compound & symmetry & system & functional & remark & result \\
\hline
single Ga atom on suspended single-layer 1T-HfSe2 with one V_Se in the top face & - & at the transition state for crossing the sheet & r2SCAN+rVV10 & - & height above the sheet's mid-plane -1.87 Å; Bader charge of Ga 0.05 e; shortest Ga-Se distance 2.44 Å; shortest Ga-Hf distance 2.66 Å; deformation energy of the sheet 1.80 eV \\
LaNiPO & P4/nmm, No. 129 & r2SCAN-relaxed structure & HSE06 + Boltzmann transport with a constant relaxation time & the same calculation in r2SCAN missed its lab check on Hall coefficients for a constant mean free path; a component's sign depends on the scattering that is assumed; so anisotropic that a polycrystal's value can lie far from the mean; numerically unsure, as it hardly conducts in one direction & ordinary weak-field Hall coefficient at 295 K (negative if electron-like) (field along a) -2.71 ×10⁻¹⁰ m³/C; ordinary weak-field Hall coefficient at 295 K (negative if electron-like) (field along c) -1.01 ×10⁻¹⁰ m³/C; ordinary weak-field Hall coefficient at 295 K (negative if electron-like) (averaged over directions) -2.14 ×10⁻¹⁰ m³/C \\